Computed values

With r²SCAN with HSE06 band edges, we obtain for a C_i center in ordered AlSb0.125As0.875 [#216] (alloy with ordered site occupancies) (remark: a charge may not be stable; a lower state may be missing) a transition level above valence band (-1/-2) of 1.62 eV and a transition level below conduction band (-1/-2) of 0.04 eV. With HSE, we obtain for the Ge_Al–Hf_Al complex in w-AlN (lowest formation energy configuration for each q) (remark: not checked against measurements) a transition level above valence band (0/-1) of 4.72 eV, a pressure coefficient of the transition level's height above the valence band (0/-1) of 7 meV/GPa and a pressure coefficient of the transition level's depth below the conduction band (0/-1) of 37 meV/GPa. With HISS, we obtain for a Pd_In center in bixbyite In2O3 (6-fold O-coordinated In site, mean distance 2.18 Å, total magnetic moment 0 μB for q = +1 and 1 μB for q = 0) (remark: this method missed its lab check) a transition level above valence band (+1/0) of 2.49 eV and a transition level below conduction band (+1/0) of 1.05 eV. With r²SCAN with HSE06 band edges, we obtain for an As_O center in C-type Sc2O3 (remark: an unsure finite-size correction; the carriers may be the host's own; a charge may not be stable; the host's gap may be too narrow; this method missed its lab check) a transition level above valence band (+7/+5) of 0.38 eV and a transition level below conduction band (+7/+5) of 5.32 eV. With r²SCAN with HSE06 band edges, we obtain for a Pt_i center in zeta-Nb2O5 (remark: a lower state may be missing; spin-orbit coupling matters here, and is left out; less sure for a partly filled d or f shell; an unsure finite-size correction; the host's gap is unsure) a transition level above valence band (+4/+2) of 2.57 eV and a transition level below conduction band (+4/+2) of 1.49 eV. Calculations on a P_i center in ordered Sc0.125Al0.875N [#8] (alloy with ordered site occupancies) with DD-RSH-CAM (remark: a lower state may be missing; this method missed its lab check) yield a transition level above valence band (+3/0) of 2.89 eV and a transition level below conduction band (+3/0) of 3.11 eV. Calculations on Sc on Al's site in Al7BN8 [Cm] (an ordered alloy, on the 4b site with 4 N neighbours at a mean 1.90 Å) with G0W0@r²SCAN + r²SCAN relaxation energies (remark: less sure for a partly filled d or f shell; a charge may not be stable; the carriers may be the host's own; the host's gap may be too narrow; not converged with the cell's size; not checked against measurements) yield a transition level above valence band (-1/-2) of 5.12 eV. With r²SCAN with HSE06 band edges, we obtain for a Pd_Al center in luzonite-type Ga0.75Al0.25As (alloy with ordered site occupancies) (remark: less sure for a partly filled d or f shell) a transition level above valence band (+1/0) of 0.30 eV, a transition level below conduction band (+1/0) of 1.37 eV, a transition level above valence band (0/-1) of 0.74 eV, a transition level below conduction band (0/-1) of 0.93 eV, a transition level above valence band (-1/-2) of 1.26 eV and a transition level below conduction band (-1/-2) of 0.41 eV. With DD-r²SCAN, we obtain for a La_Zr center in m-ZrO2 (total magnetic moment 1 μB for q = 0 and 0 μB for q = -1) (remark: the same atoms are lower as another defect) a transition level above valence band (0/-1) of 1.14 eV and a transition level below conduction band (0/-1) of 4.87 eV. Calculations on the Zn_Ga–Zr_Ga complex in monoclinic Ga2O3 (lowest formation energy configuration for each q) with r²SCAN (remark: its two charges lie on unlike sites or axes; not checked against measurements) yield a transition level above valence band (+1/0) of 0.00 eV, a pressure coefficient of the transition level's height above the valence band (+1/0) of 5 meV/GPa and a pressure coefficient of the transition level's depth below the conduction band (+1/0) of 40 meV/GPa. Calculations on an Au_Mo center in 3R-MoS2 [#160] with HSE (remark: spin-orbit coupling matters here, and is left out; less sure for a partly filled d or f shell) yield a transition level above valence band (0/-1) of 0.47 eV and a transition level below conduction band (0/-1) of 0.83 eV. Calculations on the Li_Ga–Mg_Ga complex in alpha-GaN (net magnetization 1 μB (q = 0), 2 μB (q = -1), metastable geometry for q = -1) with DD-r²SCAN yield a transition level above valence band (0/-1) of 2.92 eV and a transition level below conduction band (0/-1) of 0.77 eV. With DD-RSH-CAM, we obtain for an Ir_Mg center in ordered Mg0.5Zn0.5Se [#115] (alloy with ordered site occupancies) (remark: spin-orbit coupling matters here, and is left out; less sure for a partly filled d or f shell; a charge may not be stable) a transition level above valence band (+3/+2) of 0.02 eV and a transition level below conduction band (+3/+2) of 3.73 eV. With HSE, we obtain for a Ba_Hf center in baddeleyite-type HfO2 (remark: a charge may not be stable; the host's gap may be too narrow) a transition level above valence band (+2/0) of 0.89 eV and a transition level below conduction band (+2/0) of 4.83 eV. Calculations on Ga on Al's site next to interstitial H in α-Al2O3 [R-3c] (net spin 1 μB at charge -2 and 0 μB at charge -3, in a metastable form at charge -3) with r²SCAN (remark: the pair isn't bound at some charges; one charge would lose its carrier to a band; this method missed its lab check) yield a transition level above valence band (-2/-3) of 7.29 eV and a transition level below conduction band (-2/-3) of -0.14 eV. Calculations on the S_C–H_i complex in 4H-SiC (at the k site of C, total magnetic moment 0 μ_B for q = +3 and 1 μ_B for q = +2) with r²SCAN (remark: it has rearranged away from the named sites; one charge is never the lowest (negative U); the pair isn't bound at some charges; this method missed its lab check) yield a transition level above valence band (+3/+2) of 1.06 eV and a transition level below conduction band (+3/+2) of 1.55 eV. With r²SCAN with HSE06 band edges, we obtain for a Co_i center in fluorite CaF2 (remark: a lower state may be missing; less sure for a partly filled d or f shell; the host's gap may be too narrow) a transition level above valence band (+1/0) of 7.91 eV, a transition level below conduction band (+1/0) of 1.54 eV, a transition level above valence band (0/-1) of 8.19 eV, a transition level below conduction band (0/-1) of 1.26 eV, a transition level above valence band (-1/-2) of 8.57 eV and a transition level below conduction band (-1/-2) of 0.88 eV. With r²SCAN+rVV10 with HSE06 band edges, we obtain for P on Mg's site in Mg3CdTe4 [P-43m] (an ordered alloy) (remark: spin-orbit coupling matters here, and is left out; a charge may not be stable; the host's gap may be too narrow) a transition level above valence band (+2/+1) of 0.27 eV, a transition level below conduction band (+2/+1) of 2.48 eV, a transition level above valence band (-1/-2) of 2.46 eV and a transition level below conduction band (-1/-2) of 0.29 eV. With DD-RSH-CAM + a hydrogenic model with r²SCAN's band mass, we obtain for a Ba_Sb center in rhombohedral Sb2Te3 (remark: an unsure finite-size correction; spin-orbit coupling matters here, and is left out; this method missed its lab check) a transition level above valence band (0/-1) of 0.00 eV and a transition level below conduction band (0/-1) of 0.28 eV. Calculations on the Al_Si–Si_N complex in β-Si3N4 [#176] (N site, CN = 3 (Si), d_avg = 1.73 Å, M = 0 μB (q = 0), 1 μB (q = -1), metastable at q = -1) with HSE (remark: one charge is never the lowest (negative U); the pair isn't bound at some charges) yield a transition level above valence band (0/-1) of 4.28 eV and a transition level below conduction band (0/-1) of 1.48 eV. Calculations on interstitially incorporated Ag in amorphous Al2O3 (averaged over the lowest-energy site in each cell) with DD-PBE0 on r²SCAN geometries (remark: not checked against measurements; a learned potential made the glass) yield a transition level above valence band (+2/+1) of 1.72 eV and a transition level above valence band (+1/-1) of 5.31 eV. With HSE, we obtain for a Ti_Al center in ordered Ga0.75Al0.25P [#215] (alloy with ordered site occupancies) (remark: less sure for a partly filled d or f shell; this method missed its lab check) a transition level above valence band (+1/0) of 0.71 eV, a transition level below conduction band (+1/0) of 1.57 eV, a transition level above valence band (0/-1) of 1.66 eV and a transition level below conduction band (0/-1) of 0.63 eV. With HSE, we obtain for a Cl_i center in ordered In0.125Al0.875N [#8] (alloy with ordered site occupancies) (remark: a lower state may be missing; not converged with the cell's size; the host's gap may be too narrow; this method missed its lab check) a transition level above valence band (+1/-1) of 3.18 eV and a transition level below conduction band (+1/-1) of 1.36 eV. Calculations on interstitially incorporated Ta in amorphous Si3N4 (averaged over the lowest-energy site in each cell) with PBEsol on r²SCAN geometries (remark: not checked against measurements; a learned potential made the glass; the guest binds to a flaw of the glass in some cells) yield a transition level above valence band (+3/+2) of 0.58 eV and a transition level above valence band (+2/+1) of 0.66 eV.